First-principles data

compound & symmetry & theory & computed band gap [eV] \\
\hline
Pt6NiZn2 & Fmmm & r²SCAN & 0.00 \\